HLE17 run on tetragonal CuFSeSr (P4/nmm), -1.5% biaxial strain in the (001) plane finished: median optical transition energy = 6.479 eV
HSE06 hybrid DFT run on Pt5CuP (P4/mmm), +1.5% biaxial strain in the (001) plane finished: DOS near EF (about ±0.2 eV) = 0.545 states/eV per atom
PET-OMat-S (machine-learned potential) run on monoclinic Cl3IIn2NaTl (Pm) finished: lowest optical-branch frequency at the BZ center (negative for an imaginary mode) = 21.66 cm^-1
SCAN run on tetragonal FeMn3Ti4 (I4/mmm), I4/mmm order with 50% unlike pairs finished: DOS near EF (about ±0.4 eV) = 1.074 states/eV per atom
PET-MAD-S 1.6 (machine-learned potential) run on monoclinic Cd3SeSn2Te4 (Cm) finished: mean atomic volume = 36 Å3/atom
mBJ run on tetragonal FH5Rb2Sn (I4mm), +2.25% uniaxial strain along [100] finished: theoretical direct band gap = 4.836 eV
r2SCAN meta-GGA run on NaCaPbNbO6 (F-43m) (remark: doubtful) finished: reciprocal of the direction-averaged inverse hole effective mass = 1.475 m₀
BLYP run on orthorhombic MgSTe3Zn3 (Amm2), +2% uniaxial strain along [100] finished: reciprocal of the direction-averaged inverse hole effective mass = 0.317 m₀